La-substituted polar orthorhombic Hf0.5Zr0.5O2 with La on 6.25% of cation sites and 1.56% of the O sites vacant to compensate it, (001) film at -1% biaxial strain, one quasi-random Hf15Zr15La2O63 cell, uniform polarization reversal through the tetragonal structure | DFT (PBEsol) (remark: the same calculation in r2SCAN+rVV10 missed its lab check; the tetragonal structure is distorted; real films switch at far lower fields) | intrinsic coercive field from the maximum slope of the switching path, forward: 16.7 MV/cm | Ec,int from the path's maximum slope, backward direction: 8.4 MV/cm
Sr-substituted polar orthorhombic ZrO2 with Sr on 3.12% of cation sites and 1.56% of the O sites vacant to compensate it, (111) film at +2% biaxial strain, one quasi-random Zr31SrO63 cell, uniform polarization reversal with oxygen crossing the cation planes, through Pbcm | DFT (PBEsol) (remark: the same calculation in r2SCAN+rVV10 missed its lab check; real films switch at far lower fields) | intrinsic coercive field from the maximum slope of the switching path, forward: 16.3 MV/cm | Ec,int from the path's maximum slope, backward direction: 14.6 MV/cm
Hf0.25Zr0.75O2:Ce (Pca2₁, Ce on 3.12% of cation sites), stress-free, one quasi-random Zr24Hf7CeO64 cell, uniform polarization reversal through the tetragonal structure | DFT (PBEsol) (remark: the same calculation in r2SCAN+rVV10 missed its lab check; real films switch at far lower fields) | intrinsic coercive field from the maximum slope of the switching path, forward: 11.0 MV/cm | Ec,int from the path's maximum slope, backward direction: 11.1 MV/cm
polar orthorhombic (Pca21) Hf0.25Zr0.75O2, stress-free, one quasi-random Zr24Hf8O64 cell, uniform polarization reversal through the tetragonal structure | DFT (PBEsol) (remark: the same calculation in r2SCAN+rVV10 missed its lab check; real films switch at far lower fields) | intrinsic coercive field from the maximum slope of the switching path, forward: 12.4 MV/cm | Ec,int from the path's maximum slope, backward direction: 12.4 MV/cm
HfO2 (polar orthorhombic, No. 29) doped with Gd on 3.12% of cation sites and F on 1.56% of anion sites, stress-free, one quasi-random Hf31GdO63F cell, uniform polarization reversal with the polar and spacer layers swapping roles | DFT-LDA (remark: the same calculation in r2SCAN+rVV10 missed its lab check; another path to the same state is lower; real films switch at far lower fields) | intrinsic coercive field from the maximum slope of the switching path, forward: 21.8 MV/cm | Ec,int from the path's maximum slope, backward direction: 19.8 MV/cm
Sc-substituted polar orthorhombic ZrO2 with Sc on 6.25% of cation sites and 1.56% of the O sites vacant to compensate it, (001) film at -1% biaxial strain, one quasi-random Zr30Sc2O63 cell, uniform polarization reversal through the tetragonal structure | DFT-LDA (remark: the same calculation in r2SCAN+rVV10 missed its lab check; real films switch at far lower fields) | intrinsic coercive field from the maximum slope of the switching path, forward: 7.9 MV/cm | Ec,int from the path's maximum slope, backward direction: 7.6 MV/cm
Hf0.5Zr0.5O2 in space group Pca2₁ (No. 29), (001) film at +1% biaxial strain, one quasi-random Hf16Zr16O64 cell, uniform polarization reversal with oxygen crossing the cation planes, through Pbcm | r2SCAN+rVV10 (remark: this method missed its lab check; real films switch at far lower fields) | intrinsic coercive field from the maximum slope of the switching path, forward: 15.4 MV/cm | Ec,int from the path's maximum slope, backward direction: 15.5 MV/cm
wurtzite GaN with Sc on 33.3% of the cation sites, (0001) film at +3% biaxial strain, one quasi-random Ga32Sc16N48 cell, uniform polarization reversal through the layered hexagonal structure | r2SCAN meta-GGA (remark: the same calculation in r2SCAN+rVV10 missed its lab check; real films switch at far lower fields) | intrinsic coercive field from the maximum slope of the switching path, forward: 17.0 MV/cm | Ec,int from the path's maximum slope, backward direction: 16.9 MV/cm
ZrO2:Ti (Pca2₁, Ti on 6.25% of cation sites), (111) film at +3% biaxial strain, one quasi-random Zr30Ti2O64 cell, uniform polarization reversal through the tetragonal structure | DFT-LDA (remark: the same calculation in r2SCAN+rVV10 missed its lab check; the polar phase is strongly distorted; real films switch at far lower fields) | intrinsic coercive field from the maximum slope of the switching path, forward: 5.9 MV/cm | Ec,int from the path's maximum slope, backward direction: 4.4 MV/cm
Mg-substituted polar orthorhombic Hf0.5Zr0.5O2 with Mg on 3.12% of cation sites and 1.56% of the O sites vacant to compensate it, (111) film at -2% biaxial strain, one quasi-random Zr16Hf15MgO63 cell, uniform polarization reversal with the polar and spacer layers swapping roles | DFT (PBEsol) (remark: the same calculation in r2SCAN+rVV10 missed its lab check; real films switch at far lower fields) | intrinsic coercive field from the maximum slope of the switching path, forward: 9.0 MV/cm | Ec,int from the path's maximum slope, backward direction: 5.7 MV/cm
Sc-substituted polar orthorhombic Hf0.5Zr0.5O2 with Sc on 6.25% of cation sites and 1.56% of the O sites vacant to compensate it, (001) film at -2% biaxial strain, one quasi-random Hf15Zr15Sc2O63 cell, uniform polarization reversal through the tetragonal structure | DFT-LDA (remark: the same calculation in r2SCAN+rVV10 missed its lab check; real films switch at far lower fields) | intrinsic coercive field from the maximum slope of the switching path, forward: 10.5 MV/cm | Ec,int from the path's maximum slope, backward direction: 10.2 MV/cm
polar orthorhombic (Pca21) ZrO2 with Ca on 3.12% of the cation sites and compensating vacancies on 1.56% of the O sites, (111) film at -1% biaxial strain, one quasi-random Zr31CaO63 cell, uniform polarization reversal through the tetragonal structure | r2SCAN meta-GGA (remark: the same calculation in r2SCAN+rVV10 missed its lab check; real films switch at far lower fields) | intrinsic coercive field from the maximum slope of the switching path, forward: 7.4 MV/cm | Ec,int from the path's maximum slope, backward direction: 5.7 MV/cm
wurtzite Al0.75Sc0.25N with Ga on 50% of the cation sites, stress-free, one quasi-random Ga24Sc12Al12N48 cell, uniform polarization reversal through the layered hexagonal structure | r2SCAN meta-GGA (remark: the same calculation in r2SCAN+rVV10 missed its lab check; real films switch at far lower fields) | intrinsic coercive field from the maximum slope of the switching path, forward: 25.8 MV/cm | Ec,int from the path's maximum slope, backward direction: 25.5 MV/cm
wurtzite AlN with La on 8.33% of the cation sites, (0001) film at +1% biaxial strain, one quasi-random Al44La4N48 cell, uniform polarization reversal through the layered hexagonal structure | DFT-LDA (remark: the same calculation in r2SCAN+rVV10 missed its lab check; real films switch at far lower fields) | intrinsic coercive field from the maximum slope of the switching path, forward: 30.3 MV/cm | Ec,int from the path's maximum slope, backward direction: 29.9 MV/cm
wurtzite GaN with 8.33% Li and 8.33% Nb on the cation sublattice, stress-free, one quasi-random Ga40Li4Nb4N48 cell, uniform polarization reversal through the layered hexagonal structure | DFT-LDA (remark: the same calculation in r2SCAN+rVV10 missed its lab check; real films switch at far lower fields) | intrinsic coercive field from the maximum slope of the switching path, forward: 25.3 MV/cm | Ec,int from the path's maximum slope, backward direction: 25.0 MV/cm
Hf0.5Zr0.5O2:Ti (Pca2₁, Ti on 9.38% of cation sites), stress-free, one quasi-random Zr15Hf14Ti3O64 cell, uniform polarization reversal through the tetragonal structure | DFT-LDA (remark: the same calculation in r2SCAN+rVV10 missed its lab check; real films switch at far lower fields) | intrinsic coercive field from the maximum slope of the switching path, forward: 10.5 MV/cm | Ec,int from the path's maximum slope, backward direction: 14.5 MV/cm
Gd-substituted polar orthorhombic ZrO2 with Gd on 6.25% of cation sites and 1.56% of the O sites vacant to compensate it, stress-free, one quasi-random Zr30Gd2O63 cell, uniform polarization reversal through the tetragonal structure | r2SCAN+rVV10 (remark: this method missed its lab check; real films switch at far lower fields) | intrinsic coercive field from the maximum slope of the switching path, forward: 7.3 MV/cm | Ec,int from the path's maximum slope, backward direction: 5.3 MV/cm
wurtzite Ga0.75Sc0.25N with In on 12.5% of the cation sites, stress-free, one quasi-random Ga30Sc12In6N48 cell, uniform polarization reversal through the layered hexagonal structure | DFT-LDA (remark: the same calculation in r2SCAN+rVV10 missed its lab check; real films switch at far lower fields) | intrinsic coercive field from the maximum slope of the switching path, forward: 21.7 MV/cm | Ec,int from the path's maximum slope, backward direction: 21.9 MV/cm
Hf0.5Zr0.5O2:Sn (Pca2₁, Sn on 6.25% of cation sites), stress-free, one quasi-random Hf15Zr15Sn2O64 cell, uniform polarization reversal with the polar and spacer layers swapping roles | r2SCAN meta-GGA (remark: the same calculation in r2SCAN+rVV10 missed its lab check; another path to the same state is lower; real films switch at far lower fields) | intrinsic coercive field from the maximum slope of the switching path, forward: 11.5 MV/cm | Ec,int from the path's maximum slope, backward direction: 11.2 MV/cm
wurtzite-type AlN with lutetium substituted on 33.3% of the cation sites, (0001) film at -2% biaxial strain, one quasi-random Al32Lu16N48 cell, uniform polarization reversal through the layered hexagonal structure | DFT-LDA (remark: the same calculation in r2SCAN+rVV10 missed its lab check; real films switch at far lower fields) | intrinsic coercive field from the maximum slope of the switching path, forward: 35.1 MV/cm | Ec,int from the path's maximum slope, backward direction: 35.2 MV/cm
Pca21-phase Hf0.5Zr0.5O2 doped with 3.12% La and 3.12% Ga (cation-site basis) and containing 1.56% compensating O vacancies (O-site basis), stress-free, one quasi-random Hf15Zr15LaGaO63 cell, uniform polarization reversal with oxygen crossing the cation planes, through Pbcm | DFT (PBEsol) (remark: the same calculation in r2SCAN+rVV10 missed its lab check; real films switch at far lower fields) | intrinsic coercive field from the maximum slope of the switching path, forward: 16.1 MV/cm | Ec,int from the path's maximum slope, backward direction: 15.7 MV/cm
ZrO2 (polar orthorhombic, No. 29) doped with Al on 6.25% of cation sites and F on 3.12% of anion sites, stress-free, one quasi-random Zr30Al2O62F2 cell, uniform polarization reversal through the tetragonal structure | DFT (PBEsol) (remark: the same calculation in r2SCAN+rVV10 missed its lab check; real films switch at far lower fields) | intrinsic coercive field from the maximum slope of the switching path, forward: 8.8 MV/cm | Ec,int from the path's maximum slope, backward direction: 6.7 MV/cm
HfO2 in space group Pca2₁ (No. 29), (101) film at +1% biaxial strain, uniform polarization reversal with oxygen crossing the cation planes, through Pbcm | r2SCAN+rVV10 (remark: this method missed its lab check; real films switch at far lower fields) | intrinsic coercive field from the maximum slope of the switching path, forward: 18.7 MV/cm | Ec,int from the path's maximum slope, backward direction: 18.7 MV/cm
wurtzite-type Al0.67Sc0.33N with lanthanum substituted on 12.5% of the cation sites, stress-free, one quasi-random Al26Sc16La6N48 cell, uniform polarization reversal through the layered hexagonal structure | r2SCAN meta-GGA (remark: the same calculation in r2SCAN+rVV10 missed its lab check; real films switch at far lower fields) | intrinsic coercive field from the maximum slope of the switching path, forward: 21.6 MV/cm | Ec,int from the path's maximum slope, backward direction: 25.3 MV/cm
wurtzite GaN with Sc on 8.33% of the cation sites, stress-free, one quasi-random Ga44Sc4N48 cell, uniform polarization reversal through the layered hexagonal structure | r2SCAN+rVV10 (remark: this method missed its lab check; real films switch at far lower fields) | intrinsic coercive field from the maximum slope of the switching path, forward: 35.9 MV/cm | Ec,int from the path's maximum slope, backward direction: 35.9 MV/cm
Pca2₁ ZrO2 with Ce on 12.5% of cation sites, the dopants filling neighbouring cation planes one after another along a, stress-free, Zr28Ce4O64 cell, uniform polarization reversal with the polar and spacer layers swapping roles | DFT-LDA (remark: the same calculation in r2SCAN+rVV10 missed its lab check; real films switch at far lower fields) | intrinsic coercive field from the maximum slope of the switching path, forward: 7.8 MV/cm | Ec,int from the path's maximum slope, backward direction: 7.9 MV/cm
Ca-substituted polar orthorhombic HfO2 with Ca on 3.12% of cation sites and 1.56% of the O sites vacant to compensate it, stress-free, one quasi-random Hf31CaO63 cell, uniform polarization reversal with oxygen crossing the cation planes, through Pbcm | DFT-LDA (remark: the same calculation in r2SCAN+rVV10 missed its lab check; real films switch at far lower fields) | intrinsic coercive field from the maximum slope of the switching path, forward: 19.1 MV/cm | Ec,int from the path's maximum slope, backward direction: 19.1 MV/cm
polar orthorhombic (Pca21) ZrO2 with Ge on 6.25% of the cation sites, (001) film at -1% biaxial strain, one quasi-random Zr30Ge2O64 cell, uniform polarization reversal through the tetragonal structure | r2SCAN meta-GGA (remark: the same calculation in r2SCAN+rVV10 missed its lab check; real films switch at far lower fields) | intrinsic coercive field from the maximum slope of the switching path, forward: 9.2 MV/cm | Ec,int from the path's maximum slope, backward direction: 7.0 MV/cm
ZrO2 in space group Pca2₁ (No. 29), (111) film at -1% biaxial strain, uniform polarization reversal with oxygen crossing the cation planes, through Pbcm | r2SCAN meta-GGA (remark: the same calculation in r2SCAN+rVV10 missed its lab check; real films switch at far lower fields) | intrinsic coercive field from the maximum slope of the switching path, forward: 14.3 MV/cm | Ec,int from the path's maximum slope, backward direction: 14.3 MV/cm
polar orthorhombic (Pca21) ZrO2 with C on 3.12% of the cation sites, stress-free, one quasi-random Zr31CO64 cell, uniform polarization reversal with the polar and spacer layers swapping roles | DFT (PBEsol) (remark: the same calculation in r2SCAN+rVV10 missed its lab check; real films switch at far lower fields) | intrinsic coercive field from the maximum slope of the switching path, forward: 10.0 MV/cm | Ec,int from the path's maximum slope, backward direction: 5.0 MV/cm
polar orthorhombic Pca21 phase of ZrO2 in which strontium replaces 6.25% of the cations, filling consecutive cation planes normal to c one at a time, and 3.12% of the oxygen atoms are removed for charge balance, stress-free, Zr30Sr2O62 cell, uniform polarization reversal with the polar and spacer layers swapping roles | r2SCAN meta-GGA (remark: the same calculation in r2SCAN+rVV10 missed its lab check; real films switch at far lower fields) | intrinsic coercive field from the maximum slope of the switching path, forward: 6.3 MV/cm | Ec,int from the path's maximum slope, backward direction: 5.3 MV/cm
Pca21-phase HfO2 doped with 6.25% La and 6.25% Y (cation-site basis) and containing 3.12% compensating O vacancies (O-site basis), stress-free, one quasi-random Hf28La2Y2O62 cell, uniform polarization reversal with the polar and spacer layers swapping roles | r2SCAN+rVV10 (remark: this method missed its lab check; real films switch at far lower fields) | intrinsic coercive field from the maximum slope of the switching path, forward: 11.1 MV/cm | Ec,int from the path's maximum slope, backward direction: 6.6 MV/cm